First-principles data

With r2SCAN, we obtain for SrZn (#63) a Vzz(Sr) of -2.15 ×10²¹ V/m², a (Vxx − Vyy)/Vzz at the Sr site of 0.85, a Sr NQCC (absolute value) of 15.9 MHz, a max. NQR freq. (Sr) of 2.49 MHz, a Vzz(Zn) of -4.41 ×10²¹ V/m² and a (Vxx − Vyy)/Vzz at the Zn site of 0.39.

With r2SCAN, we obtain for Ba3Am2O7 (I4/mmm) a magnitude of the Am spin magnetic moment with spin-orbit coupling of 4.45 Bohr magnetons.

With r2SCAN, we obtain for LaRhSi2 (Pnma) an average volume per atom of 19.1 Å3/atom.

Calculations on Y2Cu2Ga (#15) with r2SCAN yield a ΔEf of -0.42 eV per atom.

With r2SCAN, we obtain for Pt2NiIn (#139) an average QTAIM charge of Pt of -0.65 e, an average QTAIM charge of Ni of 0.32 e and an average QTAIM charge of In of 0.98 e.

With r2SCAN+rVV10, we obtain for C30H20Cd3N14S12 (#2) an average volume per atom of 13.5 Å3/atom.

With r2SCAN, we obtain for MoN2 (P-6m2) a hole effective mass in the ab plane of 0.53 m_0 and a c-axis hole mass mh,c of 0.32 m_0.

With r2SCAN+rVV10, we obtain for RbCeGaS4 (#11) an electron effective mass along the a axis of 21 m_0 and a b-axis electron effective mass of 35 m_0.

Calculations on Sr3Pd3In (#63) with r2SCAN yield a Vzz(In) of 15.6 ×10²¹ V/m², a (Vxx − Vyy)/Vzz at the In site of 0.28, an In NQCC (absolute value) of 290 MHz and a max. NQR freq. (In) of 48.1 MHz.

Calculations on K3NaMgCl6 (R-3c) with r2SCAN+rVV10 shifted to the HSE06 gap yield a zero-frequency electronic refractive index of 1.61, a high-frequency relative permittivity of 2.58, a real part of the complex refractive index at 589 nm of 1.62, a Δn (long-wavelength limit) of 0.002, a birefringence Δn at 589 nm of 0.002 and a reciprocal dispersive power of 52.

Calculations on C6H8N3O9PPb (#2) with r2SCAN+rVV10 yield a mean Bader atomic volume of lead of 21.9 Å3, a mean Bader atomic volume of carbon of 10.6 Å3, a mean Bader atomic volume of phosphorus of 3.5 Å3, a mean Bader atomic volume of oxygen of 15.6 Å3, a mean Bader atomic volume of nitrogen of 8.1 Å3 and a mean Bader atomic volume of hydrogen of 4.8 Å3.

With r2SCAN, we obtain for Mg2IrPd (P4/mmm) a Pd NQCC (absolute value) of 62.8 MHz and a max. NQR freq. (Pd) of 18.8 MHz.